Calculations on interstitial H in zinc-blende GeSi (space group F-43m) with r2SCAN with HSE06 band edges yield a ZPL energy for hole capture by the 0 charge state of 0.81 eV, a d_FC (hole capture, initial charge state 0) of 0.10 eV, an average phonon energy ⟨ħω⟩ for hole trapping at a defect of charge 0 of 41 meV, a Huang–Rhys factor S (lower bound, hole capture, q = 0) of 2.5, a crossing-point barrier for nonradiative multiphonon hole capture by the center in charge state 0 of 1.21 eV and a luminescence band width at room temperature for capture of a hole by the defect with charge 0 of 0.19 eV.
Calculations on the reaction GeH4 → GeH3* + H* on Ge(100) (2×1) reconstructed surface with every dimer atom capped by one H (1.28 nm² of surface per supercell) with optB88-vdW//r2SCAN+rVV10 (remark: not checked against measurements) yield an energy of the adsorbed products relative to the separated reactants of -0.33 eV.
Calculations on a Zn atom (bonded to 4 O; 2.56 Å from the defect) at interstitial H (charge -1; as H on metal; nearest metals Zn at 1.8 Å, In at 1.8 Å, Ga at 2.3 Å, Zn at 2.6 Å and In at 3.5 Å) in amorphous In-Ga-Zn-O (In:Ga:Zn = 3:1:2) with LAK on r2SCAN geometries (remark: such values missed their lab check; a learned potential made the glass; usually not the lowest form at this charge) yield a ⁶⁷Zn C_Q of 21.7 MHz.
Calculations on a surface Si atom (bonded to 4 O; 2.3 Å below the adsorbate-free surface's top heavy atom) beside intact adsorbed TaCl5 on dried amorphous SiO2 surface with strained, exposed Si and a free OH density of 1.4 nm⁻² (adsorbate coverage of 0.69 per nm²) with r2SCAN on r2SCAN+rVV10 geometries (remark: one small patch, and a learned potential made the glass; the surface is metastable, as it has a lower form; at best metastable, as a reacted form is lower; a bond of the surface opens) yield a ground-state partial charge on Si from Bader analysis of 3.20 e and an atoms-in-molecules (AIM) charge on Si with the core vacancy present and its charge counted of 3.38 e.
With CCSD(T)//ωB97X-D3(BJ), we obtain for the gas-phase ion-pair formation e⁻ + TaO(OMe) → Ta(OMe)⁺ + O⁻ + e⁻ (remark: not checked against measurements; a ground state's spin is unsure) a thermodynamic threshold (T = 0 K) of 13.45 eV.
With r2SCAN+rVV10, we obtain for SiH3(OH)(ads) on clean Cu(111) (molecular adsorbate, areal density 1.14 nm⁻²) (remark: at best metastable, as a reacted form is lower in r2SCAN+rVV10) a surface deformation energy of 0.07 eV, a distortion energy of the adsorbate, E_dist,ads of 1.32 eV, an interaction energy of adsorbate and substrate frozen in their adsorbed geometries of -2.16 eV, a nonlocal dispersion component of E_ads of -0.30 eV, a ΔZPE_ads of -0.04 eV and a highest harmonic ν̃ of the adsorbate of 3745 1/cm.
Calculations on the band of the antisymmetric Hf-O stretch of OH bonded to two Hf (one mode per cell) on amorphous HfO2 with 6.7 OH/nm² (computational cell 1.2 nm² in area) with r2SCAN+rVV10 (remark: such values missed their lab check in r2SCAN+rVV10; one small patch, and a learned potential made the glass; less sure, as it couples to atoms that were held) yield a harmonic frequency ω of 634 1/cm.
Calculations on TaPt3 (space group Pmmn) (lattice constants a < c < b) with r2SCAN + Boltzmann transport with electron-phonon scattering (remark: this method missed its lab check on Hall coefficients for a constant mean free path; so anisotropic that a polycrystal's value can lie far from the mean) yield an ordinary Hall effect (OHE) coefficient in a weak a-axis magnetic field at 295 K (negative for electrons) of 13.1 ×10⁻¹⁰ m³/C, a 295 K ordinary Hall coeff. (low field, B along b, − for electrons, + for holes) of 7.00 ×10⁻¹⁰ m³/C, a 295 K low-field ordinary Hall coefficient (B along c, electrons negative, holes positive) of 4.70 ×10⁻¹⁰ m³/C, a direction-averaged ordinary low-field Hall coefficient R_H at 295 K (negative for electrons) of 8.28 ×10⁻¹⁰ m³/C and a phonon-limited Hall mobility at 295 K from direction-averaged transport coefficients of 25 cm² V⁻¹ s⁻¹.
Calculations on the reaction Mo((CH3)3CN)* + O* → Mo(CH3C(CH2)(CH3)N)* + OH* on Mo(110) with rev-vdW-DF2 (remark: the barrier may be far too high, as the path may not begin at the reactant's lowest pose) yield a C–H distance in the transition state, breaking bond of 1.55 Å, a length of the forming H-O bond in the transition state of 1.13 Å, a magnitude of the imaginary frequency at the transition state in the rigid-slab approximation of 788 1/cm, a net atomic Bader charges summed over the adsorbate in the transition state of -1.78 e and an E_ZPE(TS) − E_ZPE(IS) of -0.16 eV.
With r2SCAN, we obtain for the a fault with a vector of about [0.66 -0.34 0.19], which began as the Al-rich antiphase boundary on (1 1 1) with displacement vector 1/2[1 -1 1] in CsCl-type RhAl (remark: it slid to another displacement vector as it relaxed) a radius of the largest empty sphere, measured to the nearest nucleus of 2.07 Å.
Calculations on an In atom (bonded to 6 O; 3.90 Å from the defect) at an O vacancy holding one H (charge +1; as H on metal; the missing O was bonded to 1 In, 1 Ga and 2 Zn; nearest metals Zn at 1.7 Å, Zn at 1.8 Å, Ga at 2.1 Å, In at 3.0 Å and Zn at 3.2 Å) in amorphous InGaZnO4 (cooled at 3 K/ps) with LAK on r2SCAN geometries (remark: such values missed their lab check, which had only other elements; a learned potential made the glass; includes a lasting rearrangement of the glass) yield a ¹¹⁵In NQCC (C_Q) of -213 MHz.
With r2SCAN+rVV10, we obtain for an m-Hf0.5Zr0.5O2 (-111) slab in vacuum (P21/c, 6 cation layers) (Hf and Zr in alternate planes, bare, doped with 1 Ge for Hf per 44 Å² cell, dopants in the outermost cation layer) (remark: not checked against measurements) a mean effective co-ordination number of germanium of 4.8, a mean Ge bond distance of 1.850 Å, an average net Bader charge per Ge atom of 2.46 e and an average change in host bond vectors far from the dopant sites of 0.01 Å.
Calculations on the complex formed by C-site F and an O interstitial in 4H-silicon carbide (4H polytype, charge 0, spin 1/2, on the quasi-cubic site of C, about Cs symmetry, nucleus: O with 2 Si at 1.64 to 1.65 Å, part of the defect, 2.79 Å from the atom with the most spin) with HSE06 (remark: probably depends on the cell's size) yield a ¹⁷O HFC principal value A_ii (lowest in magnitude) of -47.5 MHz, a principal component of A(¹⁷O) with the second-largest magnitude of -48.1 MHz, a ¹⁷O HFC principal value A_ii (greatest in magnitude) of -52.4 MHz and a core correction A_1c to the ¹⁷O Fermi-contact hyperfine coupling of -0.35 MHz.
With r2SCAN ΔSCF on r2SCAN+rVV10 geometries, we obtain for a C atom (bonded to 3 H and C; one of 3 alike) of gaseous triethylphosphine (PEt3) (isolated molecule) an E_B(C 1s) (E_vac = 0, calibrated to one experimental line) of 290.49 eV, a carbon 1s core-electron binding energy shift (ΔCEBE) from C bonded to 4 H in gaseous CH4 of -0.35 eV, a C 1s BE shift, initial-state part (reference: C bonded to 4 H in gas-phase CH4) of 0.38 eV and a core-hole screening part of the C 1s CLS relative to C coordinated to 4 H in an isolated CH4 molecule of -0.73 eV.
Calculations on Ir at an Ni site in a-Ni60Nb40 (mean across local environments, one per site) with r2SCAN (remark: this method missed its lab check; a learned potential made the glass; only 2 sites gave a value; sites were chosen for an easy hop of the host's atom) yield a difference in vacancy-mediated diffusion activation energy from Ni self-diffusion, taken as barrier difference less vacancy binding energy of -0.02 eV.
Calculations on substitutional Al on the Hf site with a paired O vacancy at the 180° domain boundary on the (010) plane in polar Pca2₁ Hf0.5Zr0.5O2 (with the tetragonal pattern reversed and the polar layers in register, which is locally Pbca, cations ordered in planes that alternate along c, charge +1, defect at (0, 0, 0) and (-0.25, -0.25, 0.25) of the non-polar parent's cell, 3-fold O site, one defect per 53 Å² of wall) with r2SCAN+rVV10 (remark: not checked against measurements; uncorrected for its images' field, which can attract the wall) yield a binding energy between defect and domain wall, E_b > 0 for attraction of 0.035 eV and an absolute value of the defect energy difference between the two domains of 0.001 eV.